## amorphous InGaZnO4, O atom (bonded to 2 In and 1 Ga; to 2 In, 1 Ga and 1 Zn without the defect; 3.93 Å from the defect) at interstitial H (charge -1; as a hydroxyl; nearest metals Ga at 2.3 Å, In at 2.4 Å, Ga at 2.4 Å, Ga at 2.6 Å and In at 3.0 Å)
HSE06 on r²SCAN geometries results
remark: such values missed their lab check; a learned potential made the glass; metals trap two of the electrons, and in HSE06 such forms are almost never as stable as charge +1; includes a lasting rearrangement of the glass
quadrupole coupling C_Q of ¹⁷O: 5.03 MHz